Simulation summary

[r2SCAN] Co7Ni2 [P-31m]: ΔEf = 0.0 eV/atom
[r2SCAN] K2Ca2Si2O7 [P63/mmc]: ΔEf = -2.9 eV/atom
[r2SCANh] luzonite-type In0.25Ga0.75P [P-43m]: ΔEf = -0.5 eV/atom
[r2SCAN+rVV10] Hg3Te2S [Imm2]: ΔEf = -0.2 eV/atom
[r2SCAN+rVV10] InSnSb [P3m1]: ΔEf = 0.0 eV/atom
[r2SCAN] Ti2PbC MAX phase: ΔEf = -0.7 eV/atom
[r2SCAN+rVV10] Pb3WO6 [C2/c]: ΔEf = -1.8 eV/atom
[HSE06] La5RuTe4 [I4/m]: ΔEf = -1.5 eV/atom
[r2SCAN] NbFe2B4 [Immm]: ΔEf = -0.5 eV/atom
[r2SCAN+rVV10] CsSnS3 [P-1]: ΔEf = -0.9 eV/atom
[rev-vdW-DF2] Cs4O [I41/amd]: ΔEf = -0.7 eV/atom
[r2SCAN] La2SbS5 [P-1]: ΔEf = -1.6 eV/atom
[vdW-DF3-opt2] PbSnTeSe [R3m]: ΔEf = -0.4 eV/atom
[r2SCAN] Pd5B [P21/c]: ΔEf = -0.2 eV/atom
[r2SCAN] ZnSnF6 [R-3]: ΔEf = -2.7 eV/atom
[r2SCAN] Ba3In [P63/m]: ΔEf = -0.4 eV/atom
[r2SCAN] Ni6H [P-3m1]: ΔEf = 0.0 eV/atom
[r2SCAN+rVV10] wurtzite-stannite Ag2HgSnS4: ΔEf = -0.3 eV/atom
[r2SCAN] PmCu3 [P63/mmc]: ΔEf = -0.1 eV/atom
[r2SCAN+rVV10] ordered Hg0.25Zn0.75Te [Pmn21]: ΔEf = -0.4 eV/atom
[r2SCAN] Ca2PF [Pnma]: ΔEf = -2.4 eV/atom
[r2SCAN] CuRuO4 [Pnc2], no spin: ΔEf = -0.8 eV/atom
[r2SCAN] Ca2TiSnSi2O10 [P-1]: ΔEf = -3.0 eV/atom
[HSEsol] AgZnGaTe3 [Cm]: ΔEf = -0.4 eV/atom
[r2SCAN] Sc2Zr2Co2In5 [P2/m]: ΔEf = -0.4 eV/atom
[r2SCAN+rVV10] Pb3SnTe4 [Pm-3m]: ΔEf = -0.4 eV/atom
[r2SCAN] Li11TiSb5 [Cm]: ΔEf = -0.7 eV/atom
[r2SCAN] ErNiGa4 [Cmcm]: ΔEf = -0.6 eV/atom
[r2SCAN] LaRh2P2 [P4/nmm]: ΔEf = -1.2 eV/atom
[r2SCAN] Li2AgPS4 [Pmn21]: ΔEf = -0.8 eV/atom
[HSE06] TmSc(BO3)2 [R-3]: ΔEf = -3.2 eV/atom
[r2SCAN] Pd2AgBi [Fm-3m]: ΔEf = -0.2 eV/atom